* AgCaP (space group P$\bar{6}$2m, No. 189): DFT-LDA largest normal-mode wavenumber at the simulation cell's Brillouin-zone center 285.3 cm-1
* SnSiO4 (space group Cmmm): r²SCAN largest normal-mode wavenumber at the simulation cell's Brillouin-zone center 858.9 cm-1